DFT results

r2SCAN+rVV10 predicts that Ba₅Nb₄O₁₅ in P-3m1, trigonal has a net magnetic moment of 0.00 μB per atom.

r2SCAN+rVV10 predicts that Li2CdSnTe4 in I-4 has a net magnetic moment of 0.00 μB per atom.

r2SCAN gives CaZr₂O₅ in Cmcm, orthorhombic a net magnetic moment of 0.00 μB per atom.

r2SCAN+D4 predicts that YBi₇Ge₈Te₂₀ in P3m1, trigonal has a net magnetic moment of 0.00 μB per atom.

r2SCAN+rVV10 predicts that Rb₅O₂ in C2/m, monoclinic has a net magnetic moment of 0.00 μB per atom.

r2SCAN gives Co₂VSe₃ in P2₁/m, monoclinic (remark: the magnetic order is undecided) a net magnetic moment of 0.00 μB per atom.

vdW-DF-cx gives 1T-TaS₂ a net magnetic moment of 0.00 μB per atom.

r2SCAN gives Ta₆Nb₃Mo in P2₁/m, monoclinic a net magnetic moment of 0.00 μB per atom.

r2SCAN+rVV10 predicts that Cs₂ZrTe₃O₁₂ in R-3m, rhombohedral has a net magnetic moment of 0.00 μB per atom.

r2SCAN+rVV10 predicts that PdHg8As15 in P1 has a net magnetic moment of 0.00 μB per atom.

r2SCAN predicts that Y₁₆CuRu₁₅O₄₈ in P-1, triclinic (remark: the magnetic order is undecided) has a net magnetic moment of 0.21 μB per atom.

r2SCAN+rVV10 predicts that In₁₅ReSe₁₆S₈ in P1, triclinic has a net magnetic moment of 0.00 μB per atom.